Computed values

crystal; space group; case; method; result
nickel thioindate (NiIn2S4); Imma; temperature: 300 K; DFT-r2SCAN; "κL,a 6.9 W/mK; b-axis lattice thermal conductivity 7.4 W/mK; κL along c 7.5 W/mK"
hexagonal RbMgF3; P63/mmc; -; DFT-r2SCAN; ε(0) 5.8